Calculated properties

Crystal, Space group, Case, Functional, Remark, Result, experiment
Hf2Ni3Cu4, "C2/m, monoclinic", "(001) facet, 12.0 Å film", r2SCAN, -, surface formation energy 1.81 J m⁻², -
Pd3ZnIn2, "P4/mmm, tetragonal", "(101) facet, 6.0 Å film", HSE06, -, density of states N(E) averaged over approximately EF ± 0.2 eV 0.378 states/eV per atom, -
Ga7P6As, Cm, "Te substituting for P (site 4 of 6), 1 in 12", PET-MAD-S 1.6+D3(BJ) (machine-learned potential), -, ΔE_sub 0.69 eV, -
Mo2IrRh5, "Amm2, orthorhombic", -, r2SCAN, -, density of states N(E) averaged over approximately EF ± 0.4 eV 0.756 states/eV per atom, -
ordered HgS0.75Se0.25, "Pmn21, orthorhombic", -, PBEsol, -, E_form -0.22 eV atom⁻¹, -
MgV2Ga4, I4/mmm, "Mo substituting for V, 1 in 8", r2SCAN, doubtful, spin polarization around the Fermi energy 2.13 %; cell spin magnetic moment 1.037 μB; largest on-site spin moment 1.992 μB, -
LaTl2P2S7, "C2/m, monoclinic", "neutral P monovacancy (next to 4 S), 24-atom cell", EV93, doubtful, cell spin magnetic moment 0.332 μB; largest on-site spin moment 0.096 μB, -
Rb2NiBr4Cl2, "I4/mmm, tetragonal", "(101) facet, 5.8 Å film", SG4, -, ionization energy 5.81 eV, -
YScGa, Pnma, "(001) surface, 8.2 Å film", LDA, -, density of states N(E) averaged over approximately EF ± 0.2 eV 1.374 states/eV per atom, -
titanite-type CaGe2O5, "C2/c, monoclinic", "Cu dopant on a Ca site, 1 in 4", r²SCANh, -, calculated energy gap between occupied and unoccupied states 2.812 eV; cell spin magnetic moment 1 μB; largest on-site spin moment 0.744 μB, -
InAs, P42/mnm, -, HSE06, -, calculated bandgap energy 0.47 eV, "InAs (phase not stated): band gap = 0.36 eV (300 K, thermal band gap)"
Ti2V2W3, "R-3m, rhombohedral", "neutral Ti monovacancy, 28-atom cell, from the pure elements", r²SCAN+rVV10, -, E_form 3.13 eV, -
Ti2Pd5, "C2/c, monoclinic", "(001) facet, 7.1 Å film", r2SCAN, -, density of states N(E) averaged over approximately EF ± 0.2 eV 0.690 states/eV per atom, -
NbMo3N4, "P3m1, trigonal", "C dopant on a N site (site 4 of 8), 12.5% C", PBEsol, -, density of states N(E) averaged over approximately EF ± 0.4 eV 0.412 states/eV per atom, -
SrYAuSe3, "Cmcm, orthorhombic", "P dopant on a Se site (6-fold site), 1 in 18", HSE06, "doubtful: a missing or small moment may come from starting with too little spin, or none", calculated width of the largest electronic gap close to EF 1.586 eV; calculated energy gap between occupied and unoccupied states 0.000 eV; cell spin magnetic moment 0.000 μB; largest on-site spin moment 0.000 μB, -
TaNb14Rh, "P4/mmm, tetragonal", "neutral Rh-on-Nb antisite defect (site 5 of 5), 32-atom cell", r2SCAN, -, mean outward displacement of first-shell atoms from the defect site -0.018 Å; greatest distance moved by any host atom 0.049 Å, -